When CF3CHO adsorbed on Rh(211) is calculated with rev-vdW-DF2, the nearest surface Rh distance from adsorbate O is 1.97 angstrom, the nearest surface Rh distance from adsorbate C is 2.09 angstrom, the O–C bond length in the adsorbate is 1.34 angstrom, the C–H bond length in the adsorbate is 1.12 angstrom, the internal C-C bond length of the adsorbate is 1.53 angstrom and the longest C-F bond length in the adsorbate is 1.36 angstrom.